Simulation summary

| crystal | space group | system | method | remark | result |
|---|---|---|---|---|---|
| monoclinic Ag1 Ge16 O48 Sn7 | C2 | - | DFT (r2SCAN) | - | calculated bandgap 0.7 eV |
| orthorhombic cesium terbium silver selenide CsTb2Ag3Se5 | Cmcm | - | hybrid DFT (HSE06) | 4f levels left out | calculated smallest direct band-gap energy E_g,dir 2.06 eV; calculated fundamental gap including spin–orbit effects 2.00 eV |
| tetragonal scandium indium oxide Sc6In3O2 | I4/mmm | - | r2SCAN+rVV10 | - | calculated bandgap 0.0 eV |
| MnAs2O6 | P-31m | - | DFT (r2SCAN) | - | ΔH_f -1.5 eV per atom |
| Zr4Re2N | Fd-3m | - | DFT (r2SCAN) | - | G-modulus 82 GPa; elastic modulus 216 GPa |
| orthorhombic B2 C2 Mg1 | Ibam | - | DFT (r2SCAN) | - | bulk modulus B_0 156 GPa |
| Li2Ni3AlO6 | C2 | - | r2SCAN+U | - | G-modulus 102 GPa; elastic modulus 253 GPa |
| tetragonal titanium niobium nitride Ti4NbN4 | I4/m | - | DFT (r2SCAN) | - | G-modulus 154 GPa; elastic modulus 388 GPa |
| monoclinic As1 Bi2 S2 | C2/m | - | hybrid DFT (HSE06) | - | calculated smallest direct band-gap energy E_g,dir 0.70 eV |
| defect chalcopyrite CdGa2Te4 | I-4 | - | DFT (r2SCAN) | - | magnetic moment per atom 0.0 μB per atom |
| tetragonal potassium uranium oxide K2UO4 | I4/mmm | - | DFT (r2SCAN) | - | calculated bandgap 2.2 eV |
| tetragonal La2MgRu2 intermetallic | P4/mbm | (301) surface | DFT (r2SCAN) | - | γ_surf 0.6 J m⁻² |
| tetragonal strontium rhodium antimonide SrRh2Sb2 | P4/nmm | - | r2SCAN+rVV10 | - | mean atomic volume 22 Å^3/atom |
| triclinic mercury zinc titanium nitride HgZn7Ti8N16 | P1 | - | r2SCANh | - | ΔH_f -1.0 eV per atom |
| Be16Ge15SbAs32 | P-4 | - | r2SCANh | - | mean atomic volume 20 Å^3/atom |
| NaHgGe | P21/c | (10-2) surface | DFT (LDA) | - | γ_surf 0.5 J m⁻² |
| rocksalt YBi (100) | - | - | DFT (r2SCAN) | - | γ_surf 0.5 J m⁻² |
| stibnite-type BiSbSe3 | - | - | r2SCAN+rVV10 | - | ρ 6.72 g cm⁻³; energy above the lowest-energy combination of other phases 5 meV per atom; cohesive energy 3.03 eV per atom |
| CsMoN2 | Pbcm | - | DFT (r2SCAN) | - | ΔH_f -0.6 eV per atom |
| triclinic rubidium lead bismuth fluoride Rb24Pb7BiF48 | P1 | - | hybrid DFT (HSE06) | - | calculated bandgap 1.5 eV |
| tetragonal Cd2 O1 Se1 | I-42d | hydrogen in an interstitial position | a hydrogen-like model (on r2SCAN's band mass) | a hydrogen-like estimate | donor transition level below the conduction band minimum 0.01 eV; deepest defect transition level, from the nearer of the VBM and CBM 0.01 eV |
| tetragonal In2 P1 Sb1 | I-42d | - | hybrid DFT (HSE06) | - | magnetic moment per atom 0.0 μB per atom |
| zinc-blende HgSe | F-43m | - | HSEsol | - | magnetic moment per atom 0.0 μB per atom |
| rhombohedral sodium samarium oxide NaSmO2 | R-3m | - | hybrid DFT (HSE06) | 4f levels left out | calculated smallest direct band-gap energy E_g,dir 5.67 eV; calculated fundamental gap including spin–orbit effects 5.62 eV |